Computed values

compound; case; theory; remark; result
amorphous mixed oxide of indium, gallium and zinc in the atomic proportions 3:1:1; O atom (bonded to 3 In and 1 Ga at 1.81 to 2.29 Å), pristine, quenched model 2; HSE06 on r2SCAN geometries; "such values missed their lab check; a learned potential made the glass"; ¹⁷O quadrupole coupling C_Q (eQV_zz/h) -3.28 MHz
InGaZnO4 in a low-density amorphous state at 5.53 g/cm³; "O atom (bonded to 2 In and 1 Ga; 2.64 Å from the defect) at an O vacancy holding one H (charge +1; as H on metal; the missing O was bonded to 1 In and 2 Ga; nearest metals Ga at 1.8 Å, Ga at 1.8 Å, In at 2.2 Å, Zn at 3.4 Å and In at 3.4 Å)"; LAK on r2SCAN geometries; "such values missed their lab check; a learned potential made the glass"; ¹⁷O quadrupole coupling C_Q (eQV_zz/h) 4.77 MHz
amorphous indium zinc oxide with an atomic In:Zn ratio of 1:1; O atom (bonded to 3 In and 1 Zn at 2.04 to 2.28 Å), pristine, quenched model 3; r2SCAN with semicore states; "such values missed their lab check; a learned potential made the glass"; ¹⁷O quadrupole coupling C_Q (eQV_zz/h) -1.91 MHz
amorphous indium gallium oxide with an atomic In:Ga ratio of 3:1; "O atom (bonded to 3 In and 1 Ga; 2.73 Å from the defect) at an O vacancy (charge 0; the missing O was bonded to 2 In and 2 Ga; nearest metals Ga at 1.8 Å, In at 1.9 Å, Ga at 2.2 Å, In at 2.7 Å and Ga at 3.3 Å)"; HSE06 on r2SCAN geometries; "such values missed their lab check; a learned potential made the glass; it may ionize in a larger cell"; ¹⁷O quadrupole coupling C_Q (eQV_zz/h) -2.12 MHz
amorphous mixed oxide of indium, gallium and zinc in the atomic proportions 2:1:3; "O atom (bonded to 3 In and 1 Ga; 3.67 Å from the defect) at an O vacancy holding one H (charge -1; as H on metal; the missing O was bonded to 1 In and 2 Zn; nearest metals Zn at 1.9 Å, Zn at 2.2 Å, In at 2.4 Å, In at 2.8 Å and Zn at 3.1 Å)"; HSE06 on r2SCAN geometries; "such values missed their lab check; a learned potential made the glass; it may ionize in a larger cell; metals trap two of the electrons, and in HSE06 such forms are almost never as stable as charge +1"; ¹⁷O quadrupole coupling C_Q (eQV_zz/h) -2.94 MHz
amorphous mixed oxide of indium, gallium and zinc in the atomic proportions 3:1:2; "O atom (of a hydroxyl; neighbours In at 2.14 Å (which has 6 O), In at 2.19 Å (6 O); H at 0.979 Å; 0.98 Å from the defect) at interstitial H (charge -1; as a hydroxyl; nearest metals Zn at 2.2 Å, In at 2.4 Å, In at 2.6 Å, In at 2.7 Å and Ga at 3.0 Å)"; HSE06 on r2SCAN geometries; "such values missed their lab check; a learned potential made the glass; metals trap two of the electrons, and in HSE06 such forms are almost never as stable as charge +1; the sign means little, as η is near 1"; "¹⁷O quadrupole coupling C_Q (eQV_zz/h) -5.68 MHz; η (EFG) 0.90"
Ga2O3 in the amorphous phase; "O atom (bonded to 3 Ga; 3.37 Å from the defect) at an O vacancy holding two H (charge 0; as two H on metals; the missing O was bonded to 4 Ga; nearest metals Ga at 1.8 Å, Ga at 2.1 Å, Ga at 2.2 Å, Ga at 2.3 Å and Ga at 3.2 Å)"; LAK on r2SCAN geometries; "such values missed their lab check; a learned potential made the glass"; ¹⁷O quadrupole coupling C_Q (eQV_zz/h) 5.19 MHz
amorphous gallium zinc oxide with an atomic Ga:Zn ratio of 1:5; O atom (bonded to 3 Zn at 1.90 to 1.94 Å) (the lower in coupling of 2 such), pristine, quenched model 1; LAK on r2SCAN geometries; "such values missed their lab check; a learned potential made the glass; the sign means little, as η is near 1"; ¹⁷O quadrupole coupling C_Q (eQV_zz/h) -2.19 MHz
amorphous mixed oxide of indium, gallium and zinc in the atomic proportions 1:1:2; "O atom (bonded to 2 Ga and 1 Zn; 3.57 Å from the defect) at interstitial H (charge +1; as a hydroxyl; nearest metals Zn at 2.3 Å, Zn at 2.5 Å, Ga at 2.5 Å, In at 2.9 Å and Ga at 3.0 Å)"; LAK on r2SCAN geometries; "such values missed their lab check; a learned potential made the glass"; ¹⁷O quadrupole coupling C_Q (eQV_zz/h) 4.45 MHz
amorphous indium gallium oxide with an atomic In:Ga ratio of 1:1; "O atom (bonded to 4 In and 1 Ga; 2.96 Å from the defect) at interstitial H (charge -1; as H on metal; nearest metals Ga at 1.6 Å, In at 1.8 Å, Ga at 3.3 Å, In at 3.3 Å and In at 3.5 Å)"; r2SCAN; "such values missed their lab check; a learned potential made the glass; usually not the lowest form at this charge; includes a lasting rearrangement of the glass; the sign means little, as η is near 1"; "¹⁷O quadrupole coupling C_Q (eQV_zz/h) 1.90 MHz; η (EFG) 0.96"
In2O3 in the amorphous phase; O atom (bonded to 3 In at 2.04 to 2.09 Å), pristine, quenched model 1; r2SCAN; "such values missed their lab check; a learned potential made the glass"; "¹⁷O quadrupole coupling C_Q (eQV_zz/h) 3.66 MHz; η (EFG) 0.49"
amorphous mixed oxide of indium, gallium and zinc in the atomic proportions 1:3:6; O atom (bonded to 1 In and 3 Zn at 2.01 to 2.33 Å), pristine, quenched model 4; HSE06 on r2SCAN geometries; "such values missed their lab check; a learned potential made the glass"; ¹⁷O quadrupole coupling C_Q (eQV_zz/h) 4.72 MHz
amorphous In-Zn oxide (In:Zn = 2:1); "O atom (bonded to 4 In; 2.71 Å from the defect) at an O vacancy holding one H (charge +1; as H on metal; the missing O was bonded to 4 In; nearest metals In at 2.1 Å, In at 2.2 Å, In at 2.6 Å, In at 3.0 Å and In at 3.5 Å)"; r2SCAN; "such values missed their lab check; a learned potential made the glass"; "¹⁷O quadrupole coupling C_Q (eQV_zz/h) -2.18 MHz; η (EFG) 0.26"
amorphous In-Ga-Zn oxide (In:Ga:Zn = 5:1:6); O atom (bonded to 3 In and 1 Zn at 1.98 to 2.27 Å), defect-free, quenched sample 1; LAK on r2SCAN geometries; "such values missed their lab check; a learned potential made the glass"; ¹⁷O quadrupole coupling C_Q (eQV_zz/h) 2.72 MHz
amorphous mixed oxide of indium, gallium and zinc in the atomic proportions 4:1:1; "O atom (bonded to 3 In and 1 Ga; 3.68 Å from the defect) at an O vacancy (charge 0; the missing O was bonded to 1 In and 2 Ga; nearest metals Ga at 1.4 Å, In at 1.9 Å, Ga at 2.0 Å, In at 3.5 Å and In at 3.6 Å)"; LAK on r2SCAN geometries; "such values missed their lab check; a learned potential made the glass"; ¹⁷O quadrupole coupling C_Q (eQV_zz/h) -1.47 MHz
amorphous indium zinc oxide with an atomic In:Zn ratio of 5:1; O atom (bonded to 3 In and 1 Zn at 2.03 to 2.21 Å), pristine, quenched model 2; r2SCAN with semicore states; "such values missed their lab check; a learned potential made the glass"; ¹⁷O quadrupole coupling C_Q (eQV_zz/h) -1.68 MHz
amorphous indium zinc oxide with an atomic In:Zn ratio of 1:2; "O atom (bonded to 1 In and 3 Zn; 3.23 Å from the defect) at an O vacancy (charge 0; the missing O was bonded to 2 In and 2 Zn; nearest metals Zn at 1.7 Å, In at 1.8 Å, In at 2.1 Å, Zn at 2.9 Å and Zn at 3.5 Å)"; HSE06 on r2SCAN geometries; "such values missed their lab check; a learned potential made the glass; it may ionize in a larger cell"; ¹⁷O quadrupole coupling C_Q (eQV_zz/h) 1.63 MHz
amorphous In-Ga-Zn oxide (In:Ga:Zn = 4:2:3); O atom (bonded to 2 In and 1 Ga at 1.86 to 2.13 Å), defect-free, quenched sample 5; LAK on r2SCAN geometries; "such values missed their lab check; a learned potential made the glass"; ¹⁷O quadrupole coupling C_Q (eQV_zz/h) 4.54 MHz
amorphous In-Ga-Zn oxide (In:Ga:Zn = 1:2:1); "O atom (bonded to 1 Ga and 3 Zn; 3.31 Å from the defect) at interstitial H (charge +1; as a hydroxyl; nearest metals Zn at 2.4 Å, Ga at 2.4 Å, In at 2.4 Å, Ga at 2.8 Å and In at 2.8 Å)"; r2SCAN; "such values missed their lab check; a learned potential made the glass"; "¹⁷O quadrupole coupling C_Q (eQV_zz/h) -2.10 MHz; η (EFG) 0.60"
amorphous In-Ga-Zn oxide (In:Ga:Zn = 2:1:1); "O atom (bonded to 1 In, 1 Ga and 1 Zn; 2.97 Å from the defect) at an O vacancy holding one H (charge -1; as H on metal; the missing O was bonded to 1 In and 2 Ga; nearest metals Ga at 1.8 Å, In at 2.1 Å, Ga at 2.7 Å, In at 3.2 Å and Zn at 3.3 Å)"; HSE06 on r2SCAN geometries; "such values missed their lab check; a learned potential made the glass; it may ionize in a larger cell; metals trap two of the electrons, and in HSE06 such forms are almost never as stable as charge +1; includes a lasting rearrangement of the glass"; ¹⁷O quadrupole coupling C_Q (eQV_zz/h) 5.64 MHz
amorphous In-Ga-Zn oxide (In:Ga:Zn = 1:3:2); "O atom (bonded to 2 In and 2 Ga; 3.36 Å from the defect) at an O vacancy (charge +2; the missing O was bonded to 3 Ga; nearest metals Ga at 1.9 Å, Ga at 1.9 Å, Ga at 2.4 Å, Zn at 2.7 Å and Zn at 3.1 Å)"; LAK on r2SCAN geometries; "such values missed their lab check; a learned potential made the glass"; ¹⁷O quadrupole coupling C_Q (eQV_zz/h) 2.26 MHz
amorphous In-Ga-Zn oxide (In:Ga:Zn = 1:4:1); "O atom (bonded to 2 Ga and 1 Zn; 3.81 Å from the defect) at interstitial H (charge -1; as H on metal; nearest metals Ga at 1.5 Å, Zn at 1.7 Å, Ga at 2.9 Å, Ga at 3.3 Å and Ga at 3.4 Å)"; LAK on r2SCAN geometries; "such values missed their lab check; a learned potential made the glass; usually not the lowest form at this charge"; ¹⁷O quadrupole coupling C_Q (eQV_zz/h) 4.81 MHz
amorphous Ga-Zn oxide (Ga:Zn = 2:1); "O atom (bonded to 1 Ga and 3 Zn; 3.87 Å from the defect) at an O vacancy holding two H (charge +2; as one H on metal and a hydroxyl; the missing O was bonded to 3 Ga; nearest metals Ga at 1.6 Å, Ga at 2.0 Å, Ga at 2.7 Å, Ga at 3.4 Å and Ga at 3.4 Å)"; HSE06 on r2SCAN geometries; "such values missed their lab check; a learned potential made the glass; includes a lasting rearrangement of the glass"; ¹⁷O quadrupole coupling C_Q (eQV_zz/h) 4.97 MHz
amorphous In-Ga oxide (In:Ga = 1:2); O atom (bonded to 1 In and 2 Ga at 1.81 to 2.15 Å), defect-free, quenched sample 1; HSE06 on r2SCAN geometries; "such values missed their lab check; a learned potential made the glass"; ¹⁷O quadrupole coupling C_Q (eQV_zz/h) 5.60 MHz